Simulation summary

## Ba2VO4 in I4/mmm
r²SCAN results
lattice constant a: 4.033 Å
lattice constant c: 13.05 Å
density: 6.095 g/cm³
mean distance to the nearest neighbour: 2.160 Å
shortest distance from V to its first shell of neighbours: 1.880 Å
longest distance from V to its first shell of neighbours: 2.017 Å

## zinc-blende BeS, (111)-plane biaxial strain: -1.5%, cell clamped out of plane
GW (G0W0 from r2SCAN) results
calculated smallest direct gap: 7.393 eV

## HfRhBi in #216
HSE06 results
calculated smallest direct gap: 0.776 eV

## SbScS2Te in #8
LDA results
calculated band gap: 0.54 eV

## Hg4SSe2Te in #115
PBEsol+U+SOC results
volume: 28.9 Å³/atom

## Nb2FeMn in #225
GGA-PBEsol results
lowest optical phonon at the zone centre (negative if imaginary): 206.8 cm⁻¹

## CaZnAl in F-43m
GGA-PBEsol results
formation energy: -0.07 eV/atom

## InAsS in #11, +2.4% [100] uniaxial strain
GGA-PBEsol results
energy relative to the unstrained cell: 2.208 meV/atom
uniaxial stress, positive in tension: 1.328 GPa

## ordered Mg0.75Zn0.25O in #187, +0.75% (0001) biaxial strain
r²SCAN results
lattice constant a: 3.503 Å
lattice constant c: 8.395 Å
density: 3.766 g/cm³
mean distance to the nearest neighbour: 2.022 Å
shortest distance from Mg to its first shell of neighbours: 2.022 Å
longest distance from Mg to its first shell of neighbours: 2.099 Å

## MgK2ZnH2F4 in I4/mmm
r²SCAN results
volume: 13.0 Å³/atom

## YLu3C2F4 in #8
r²SCAN results
formation energy: -2.65 eV/atom

## MgPt6Sn in #123, at the lattice parameters of MgPt6Al
r²SCAN results
mean distance to the nearest neighbour: 2.736 Å
mean distance from the Sn site to its 12 nearest neighbours: 2.788 Å